DFT results

Compound  Symmetry  Case  Method  Remark  Result
m-phase ZrO$_{2}$ (P21/c) containing silicon at 3.12% and cerium at 3.12% of all cations  -  cell and ions relaxed to zero stress, single Zr$_{30}$SiCeO$_{64}$ SQS cell  DFT-HSE06  -  ε$_{r}$^S (static, mean) 19.2; smallest principal static relative permittivity, strain-clamped 16.5; intermediate principal value of the clamped static dielectric tensor 19.6; maximum principal value of the clamped static dielectric tensor (constant strain) 21.5
Si vacancy with added 3 H near the interface of HfO$_{2}$ on Si(001)  -  3.1 Å into the silicon from its upper (001) interface with HfO$_{2}$ (interface 1)  DFT-HSE06  one site in one model; includes a wider rearrangement of the stack; its rebonding leaves an atom further out short of a bond; not checked against measurements  binding energy relative to 3 atomic H (positive if bound), E$_{F}$ = 0 at the Si VBM 7.25 eV; binding energy of 3 H atoms with respect to free atoms, positive for bound, Fermi level at the middle of the Si band gap 8.10 eV
alpha-Al2O3  R-3c  Pt on Al's site, in its lowest form at each charge  DFT-HSE06  not checked against measurements  defect relaxation volume for q = 0 9.0 Å3
beta-Ga$_{2}$O$_{3}$  C2/m  nitrogen-on-oxygen substitution complexed with a lithium-on-gallium substitution, charge +3, at a 4-fold site of Ga and a 3-fold site of O, C1 symmetry, local vibrational mode: the 3rd highest of 3  HSE06 at r²SCAN's lattice  its lab check passed, but had no case like this; may lie within the host's longitudinal optical band  vibrational frequency in the harmonic approximation 839 cm⁻¹
alpha-cristobalite SiO$_{2}$ (101) surface carrying 4.9 × 10¹⁴ single silanols/cm²  -  band of the Ta-O stretch of OH bonded to Ta (one mode per cell) at the reacting site after the step Ta-O-H* + HfCl4 → Ta-O-HfCl3* + HCl (earlier: TaCl5 binds at O-H and loses Cl as HCl, then H2O replaces the grafted group's Cl with OH, releasing HCl (four times)), cell area 1.6 nm²  rev-vdW-DF2  the product may have lower forms  average interatomic distance in the bonds that stretch 1.878 angstrom
beta-PbF$_{2}$ (111)  -  reaction Pb(Me2amd)* + F* → Pb vacancy + PbF(Me2amd)(g) (Me2amd = N,N'-dimethylacetamidinate) at a top Pb atom (originally bonded to 7 F), 1.35 nm² surface cell  HSE06-D3(BJ)//r²SCAN+rVV10  not checked against measurements; may include a rearrangement of the surface; the vacancy's form may be peculiar to r2SCAN+rVV10  energy required for desorption of the etch product 2.35 eV
diamond cubic Si  Fd-3m  interstitial nickel complexed with a substitutional bismuth dopant, total magnetization (μB): 0 for q = +1, 1 for q = 0  DFT-HSE06  the pair isn't bound at some charges; such barriers missed their lab check, and real ones can be far lower  E$_{b}$,n (classical, CC diagram, q = +1 before capture) 0.12 eV; activation barrier for capture of an electron at charge +1, Marcus model 0.05 eV
F-terminated m-HfO$_{2}$(-111) (18.3 F nm⁻²)  -  F atom (bonded to C; F-C 1.31 Å; one of 4 alike) of intact adsorbed hexafluorobutadiene, 0.76 nm⁻² coverage  r²SCAN ΔSCF on r²SCAN+rVV10 geometries  not checked against measurements; the surface is metastable, as it has a lower form  E$_{B}$(F 1s) minus E$_{B}$ of F bonded to C in gaseous C$_{4}$F$_{6}$ (F–C 1.31 Å) -0.55 eV; initial-state part of the F 1s shift (relative to F bonded to C in gaseous C4F6, F-C 1.31 Å) 0.36 eV; final-state (screening) part of the F 1s shift (relative to F bonded to C in gaseous C4F6, F-C 1.31 Å) -0.91 eV
amorphous mixed oxide of indium, gallium and zinc in the atomic proportions 2:3:1  -  O atom (bonded to 2 Ga; to 1 In and 2 Ga without the defect; 3.29 Å from the defect) at an O vacancy (charge +2; the missing O was bonded to 1 In and 2 Ga; nearest metals Ga at 2.2 Å, In at 2.2 Å, Ga at 2.8 Å, Zn at 3.0 Å and In at 3.1 Å)  DFT-r2SCAN  such values missed their lab check; a learned potential made the glass  ¹⁷O QCC (C_Q) 5.43 MHz; quadrupolar asymmetry 0.39
alpha-quartz GeO$_{2}$  P3$_{1}$21  phosphorus-on-germanium substitution complexed with an aluminum-on-germanium substitution, charge 0, C1 symmetry, local vibrational mode: the 4th highest of 12, mainly a stretch of O-P  DFT-r2SCAN  may lie within the host's longitudinal optical band  squared amplitude of the normalised mass-weighted eigenvector on one O atom at a distance of 1.56 Å from the defect P 0.65; mode kinetic energy fraction on the defect P 0.15; squared amplitude of the normalised mass-weighted eigenvector on one O atom at a distance of 1.50 Å from the defect P 0.04; squared amplitude of the normalised mass-weighted eigenvector on one O atom at a distance of 1.55 Å from the defect P 0.03
hydrolysis of the Si–O bond of Si(CH$_{3}$)(OH)$_{2}$-OSiH$_{3}$ (a low-k organosilicate cluster model) in aqueous solution  -  +4 explicit H2O, pure H2O, associative  LC-ωPBE-D3(BJ)/SMD//B3LYP-D4  this method missed its lab check  activation free energy at 25 °C (largest rise from the reactants or any earlier minimum) 101.3 kJ mol⁻¹; log10 of the reaction rate per bond in 1/s from the Eyring equation for pure water at 25 °C -5.0
NbB$_{2}$  P6/mmm  tin-on-niobium substitution  optB86b-vdW on r²SCAN geometries  not checked against measurements  solution energy of Sn relative to bulk Sn and bulk Nb 6.72 eV